Q: What does r2SCAN+rVV10 give for Ti2ClF5 (C2/m)?
A: The compression modulus is 31 GPa.

Task: estimate the r2SCAN+rVV10 result for Ca2Y2Sb2O (I4/mmm).
Answer: compression modulus 72 GPa

Task: estimate the r2SCAN meta-GGA result for beta-TaON (P21/c).
Answer: compression modulus 292 GPa

Task: estimate the r2SCAN meta-GGA result for Pd6In2B (P-62m).
Answer: compression modulus 152 GPa

Q: What does r2SCAN meta-GGA give for ZnGeTeO6 (P312)?
A: The compression modulus is 154 GPa.

Task: estimate the r2SCAN meta-GGA result for Ba5(O2)4(OH)2 (P1).
Answer: compression modulus 59 GPa

Task: estimate the r2SCAN meta-GGA result for AgAuZn2 (Fm-3m).
Answer: compression modulus 124 GPa

Q: What does r2SCAN meta-GGA give for LaPtSn (I4_1md)?
A: The compression modulus is 92 GPa.

Task: estimate the r2SCAN meta-GGA result for NaZn4As3 (R-3m).
Answer: compression modulus 49 GPa

Q: What does r2SCAN+rVV10 give for Tl3BaInTe3 (Fmm2)?
A: The compression modulus is 22 GPa.

Q: What does DFT (PBE) give for RhPt4Ga2Si (Pbam)?
A: The compression modulus is 176 GPa.

Task: estimate the r2SCAN meta-GGA result for NaSnF3 (P6_3mc).
Answer: compression modulus 22 GPa

Q: What does r2SCAN+rVV10 give for SnP3 (R-3m)?
A: The compression modulus is 52 GPa.

Task: estimate the r2SCAN+rVV10 result for Tl2Ag3InTe4 (P2_1/m).
Answer: compression modulus 34 GPa

Task: estimate the r2SCAN meta-GGA result for Co2Be2Si (I4/mmm).
Answer: compression modulus 208 GPa

Task: estimate the r2SCAN meta-GGA result for PaO2 (Fm-3m).
Answer: compression modulus 220 GPa